Simulation summary

According to r²SCAN, orthorhombic Ti6CrMn5 in Cmmm (remark: doubtful) has a ΔE_f of -0.11 eV/atom.
As measured, FeAl3 (C2/m) has a formation enthalpy of -112 kJ/mol. At the GGA-PBEsol level, tetragonal FeAl3 in P42/mnm shows a ΔE_f of -0.34 eV/atom.
At the SOGGA11 level, trigonal VMoC in P3m1 shows a ΔE_f of -0.50 eV/atom.
At the HSE06 level, tetragonal SrGaN in P4/nmm (remark: doubtful: it includes the strain energy of another functional's geometry) shows a ΔE_f of -0.59 eV/atom.